Computed values

crystal & functional & remark & thermochemical threshold at 0 K [eV] \\
\hline
dissociative electron attachment to gas-phase Ga(SH)$_3$ forming SH⁻ and Ga(SH)$_2$ & r2SCAN-D4//ωB97X-D3(BJ) & not checked against measurements & 1.15 \\
the gas-phase dissociative ionization e⁻ + TiMeF3 → TiF3 + CH3⁺ + 2 e⁻ & r2SCAN-D4//ωB97X-D3(BJ) & not checked against measurements & 12.68 \\
the gas-phase dissociative ionization e⁻ + InHMe → InMe + H⁺ + 2 e⁻ & ωB97M-V//ωB97X-D3(BJ) & not checked against measurements & 14.86 \\
gas-phase dissociative ionization e⁻ + GeH3(iBu) → GeH2(iBu) + H⁺ + 2 e⁻ & B2GP-PLYP-D3(BJ)//ωB97X-D3(BJ) & not checked against measurements & 17.09 \\
loss of Cl⁻ from WH$_2$Cl$_3$ on gas-phase electron attachment to leave neutral WH$_2$Cl$_2$ & PBE0-D3(BJ)//ωB97X-D3(BJ) & not checked against measurements; a structure keeps a stray imaginary mode & 0.08 \\
the gas-phase dissociative ionization e⁻ + GeCl3(OCH2CF3) → GeCl2(OCH2CF3) + Cl⁺ + 2 e⁻ & PBE0-D3(BJ)//ωB97X-D3(BJ) & not checked against measurements & 16.71 \\
gas-phase dissociative ionization e⁻ + Rh(C5Me5) → Rh + C5Me5⁺ + 2 e⁻ & r2SCAN-D4//ωB97X-D3(BJ) & not checked against measurements; a ground state's spin is unsure; an atom's spin-orbit lowering may be too small & 9.51 \\
dissociative (e,2e) reaction of gas-phase BH$_3$(NH$_3$) leading to neutral BH$_2$(NH$_3$) and the H⁺ ion & B2GP-PLYP-D3(BJ)//ωB97X-D3(BJ) & not checked against measurements & 17.83 \\